{"formula": "Ga2 Ge1 Rh2", "sg": "P3̄m1", "xc": "LDA", "remark": "doubtful: it includes the strain energy of another functional's geometry", "formation energy from the elements [eV per atom]": -0.51}
{"formula": "Sb3 Sn1", "sg": "Pmm2", "case": "Si_Sb (next to 2 Sb and 4 Sn), 1 in 24", "xc": "r2SCAN+SOC", "remark": "doubtful: it includes the strain energy of another functional's geometry", "substitution energy E_sub [eV]": 0.92}
{"formula": "N1 O1 Zr6", "sg": "R3̄", "xc": "mBEEF", "electronic DOS in a window of about ±0.4 eV centered on the Fermi energy [states/eV per atom]": 0.647}
{"formula": "Ba4 Br1 Sb1 Te2", "sg": "I4/mmm", "xc": "PBEsol", "elastic-constant Debye temperature T_D [K]": 172.0}
{"formula": "Ir1 La2(101̄0) slab", "sg": "P3̄m1", "case": "3.6 Å film", "xc": "PET-OMAD-S (machine-learned potential)", "surface energy per unit area [J m⁻²]": 1.03}
{"formula": "MoO2", "case": "(111) film, about 8 Å thick", "xc": "r2SCAN", "E_vac − E_VBM [eV]": 5.32}
{"formula": "Mg2CdZn2Se5", "sg": "R3m", "case": "(11-20) surface, 4.1 Å film", "xc": "r2SCAN", "E_vac − E_VBM [eV]": 6.01}
{"formula": "normal spinel MgAl₂O₄", "xc": "r2SCAN", "formation energy from the elements [eV per atom]": -3.32, "expt.": "formation enthalpy -2303.6 kJ/mol (spinel, 298 K)"}
{"formula": "Cu1 Ga1 V2(010) slab", "sg": "P2₁/m", "case": "6.2 Å film", "xc": "LDA", "vacuum work function [eV]": 4.28}
{"formula": "Pb1 S1 Se1 Sn1(112̄0) slab", "sg": "R3m", "case": "4.2 Å film", "xc": "HSE06", "remark": "doubtful: the cells may differ in a second way, such as a distortion that only some of them made, so their differences needn't come from the stated change", "calculated band gap [eV]": 1.86}
{"formula": "BaVSn2F8", "sg": "P-1", "case": "(010) surface, 5.5 Å film", "xc": "PBEsol", "highest spin magnetic moment among all atomic sites [μ_B]": 2.087}
{"formula": "Au1 Ir1 La3", "sg": "Cmcm", "case": "v_Ir⁰, 30-atom cell", "xc": "optB88-vdW", "electronic DOS in a window of about ±0.4 eV centered on the Fermi energy [states/eV per atom]": 1.127}
{"formula": "Al4 Co5 Mn1", "sg": "P4/mmm", "case": "v_Co⁰ (site 1 of 3), 40-atom cell", "xc": "r2SCAN", "average nearest-neighbor outward relaxation at the defect site [Å]": -0.023, "largest atomic shift in the host crystal [Å]": 0.030}
{"formula": "Al3 La1 Sc2(110) slab", "sg": "P4/mmm", "case": "12.2 Å film", "xc": "PBEsol", "vacuum work function [eV]": 3.48}
{"formula": "Co3GaAl2In", "sg": "C2/m", "xc": "r2SCAN", "formation energy from the elements [eV per atom]": -0.18}
{"formula": "IrAuSn4", "sg": "P4/mmm", "xc": "PET-OMat-S (machine-learned potential)", "frequency of the lowest Γ-point optical mode (negative values denote imaginary frequencies) [cm⁻¹]": 58.57}